DFT results

Ti3Co3Ge2Si [P-6] | RPBE | density of states within about 0.2 eV of the Fermi energy 0.814 states/eV per atom
Se4TaV [Cmmm, No. 65] | GGA-PBE | density of states within about 0.2 eV of the Fermi energy 0.692 states/eV per atom | spin polarisation of the electronic states near the Fermi level 74.03 % | highest spin magnetic moment among all atomic sites 1.594 μ_B
CoInO3 [P4mm, No. 99], at p = 6 GPa | GGA-PBE (remark: doubtful) | density of states within about 0.2 eV of the Fermi energy 0.367 states/eV per atom
AgCoCuSn [F-43m, No. 216] | GGA-PBEsol | density of states within about 0.2 eV of the Fermi energy 0.686 states/eV per atom | average v_F 4.569 10⁵ m/s | spin polarisation of the electronic states near the Fermi level -31.53 % | highest spin magnetic moment among all atomic sites 0.636 μ_B
IrSi2Ti [P2_1/m, No. 11], +1.5% axial strain in the [001] direction | GGA-PBEsol | density of states within about 0.2 eV of the Fermi energy 0.571 states/eV per atom | strain energy E_s 1.421 meV atom⁻¹ | uniaxial stress σ (positive in tension) 1.969 GPa
Ge2HfSi2Zr [C2, No. 5], -2.25% axial strain in the [001] direction | PW91 | density of states within about 0.2 eV of the Fermi energy 0.308 states/eV per atom
WMoN2 [P3m1], +3.6% uniaxial strain along [11-20] | GGA-PBE | density of states within about 0.2 eV of the Fermi energy 0.353 states/eV per atom | strain energy E_s 19.68 meV atom⁻¹ | uniaxial stress σ (positive in tension) 16.29 GPa
Bi2GdY [R-3m, No. 166], with the lattice vectors of GdYSb2 | r²SCAN (remark: doubtful) | density of states within about 0.2 eV of the Fermi energy 0.120 states/eV per atom | spin polarisation of the electronic states near the Fermi level 14.68 %
NbO4W [Cmmm, No. 65] | r²SCAN | density of states within about 0.2 eV of the Fermi energy 0.464 states/eV per atom
AuBiLi2 [F-43m, No. 216], at p = 7.5 GPa | GGA-PBEsol | density of states within about 0.2 eV of the Fermi energy 0.107 states/eV per atom
BePd [Pm-3m, No. 221], with the lattice vectors of BeCo | r²SCAN | density of states within about 0.2 eV of the Fermi energy 0.256 states/eV per atom | average v_F 7.111 10⁵ m/s
CeHg2In3Rh [P-4m2, No. 115] | DFT-LDA | density of states within about 0.2 eV of the Fermi energy 1.182 states/eV per atom | spin polarisation of the electronic states near the Fermi level 51.02 % | highest spin magnetic moment among all atomic sites 0.560 μ_B
Ga2Pt3Zn3 [Pmm2, No. 25], with the lattice vectors of Pt3Zn3Sn2 | GGA-PBE | density of states within about 0.2 eV of the Fermi energy 0.367 states/eV per atom
FeLaS3 [Pm-3m, No. 221] | AM05 | density of states within about 0.2 eV of the Fermi energy 0.745 states/eV per atom | spin polarisation of the electronic states near the Fermi level -69.16 % | highest spin magnetic moment among all atomic sites 2.204 μ_B
ordered AgIn0.5Al1.5 [Fmm2, No. 42] | vdW-DF | density of states within about 0.2 eV of the Fermi energy 0.376 states/eV per atom
niobium arsenide [Fm-3m, No. 225] | DFT-LDA | density of states within about 0.2 eV of the Fermi energy 0.882 states/eV per atom | average v_F 5.369 10⁵ m/s
ThIrGa [P-62m] | DFT-LDA | density of states within about 0.2 eV of the Fermi energy 0.624 states/eV per atom
Fe2NiPt [Cmmm, No. 65] | r²SCAN | density of states within about 0.2 eV of the Fermi energy 0.580 states/eV per atom | spin polarisation of the electronic states near the Fermi level -51.83 % | highest spin magnetic moment among all atomic sites 3.021 μ_B
Cl2CrP2W [P-6m2, No. 187], at p = 1.5 GPa | r²SCAN | density of states within about 0.2 eV of the Fermi energy 0.793 states/eV per atom
LiRh2Ti [Fm-3m, No. 225] | GGA-PBEsol | density of states within about 0.2 eV of the Fermi energy 0.549 states/eV per atom | average v_F 4.913 10⁵ m/s
CsCl-type AgMg | GGA-PBEsol | density of states within about 0.2 eV of the Fermi energy 0.288 states/eV per atom | average v_F 12.60 10⁵ m/s
Br2P2TiZr, 2D sheet | GGA-PBEsol (remark: doubtful) | density of states within about 0.2 eV of the Fermi energy 0.334 states/eV per atom
CoLa2O6Sn [Fm-3m, No. 225], at p = 10 GPa | GGA-PBEsol | density of states within about 0.2 eV of the Fermi energy 0.154 states/eV per atom | highest spin magnetic moment among all atomic sites 0.001 μ_B
FeNi3 [Pmmm, No. 47] | GGA-PBEsol | density of states within about 0.2 eV of the Fermi energy 1.017 states/eV per atom | average v_F 2.735 10⁵ m/s | spin polarisation of the electronic states near the Fermi level -68.19 % | highest spin magnetic moment among all atomic sites 2.686 μ_B; vs experimental value: FeNi3 (Cu3Au type, Pm-3m): ordered moment 2.99 μB (for Fe, ordered state)
bismuth monoiodide [Fm-3m, No. 225] | PBE+D3(BJ) | density of states within about 0.2 eV of the Fermi energy 0.839 states/eV per atom | average v_F 10.41 10⁵ m/s | ΔE (vs. C2/m phase) 541.9 meV atom⁻¹
CMo2NTi2 [I-4m2, No. 119], at p = 12 GPa | WC | density of states within about 0.2 eV of the Fermi energy 0.780 states/eV per atom
As2Pt3Zn3 [Pmm2, No. 25] | GGA-PBEsol | density of states within about 0.2 eV of the Fermi energy 0.440 states/eV per atom
Cu2P2Zn [I4/mmm, No. 139], with the lattice vectors of LiCu2P2 | GGA-PBEsol | density of states within about 0.2 eV of the Fermi energy 0.301 states/eV per atom | Drude ħω_p (rms average over x, y and z) 6.079 eV | basal-plane Drude plasma energy ħω_p 6.634 eV | c-axis Drude plasma frequency 4.777 eV | ρ_0λ averaged over transport directions 10.98 10⁻¹⁶ Ω m² | basal-plane ρλ 9.301 10⁻¹⁶ Ω m²
As2BaNi2 [I4/mmm, No. 139], at p = 20 GPa | optB88-vdW | density of states within about 0.2 eV of the Fermi energy 0.530 states/eV per atom
CGe3 [Pmn2_1, No. 31], with the lattice vectors of Si3C | GGA-PBE | density of states within about 0.2 eV of the Fermi energy 0.102 states/eV per atom
C2SiTa [P6_3mc, No. 186], under uniaxial strain of -2.25% in the [1-100] direction, other dimensions fixed | GGA-PBEsol | density of states within about 0.2 eV of the Fermi energy 0.367 states/eV per atom | strain energy E_s 7.707 meV atom⁻¹ | uniaxial stress σ (positive in tension) -9.000 GPa
AsIn2N [R3m, No. 160], -2% axial strain in the [0001] direction | GGA-PBEsol | density of states within about 0.2 eV of the Fermi energy 0.139 states/eV per atom | strain energy E_s 3.272 meV atom⁻¹ | uniaxial stress σ (positive in tension) -2.425 GPa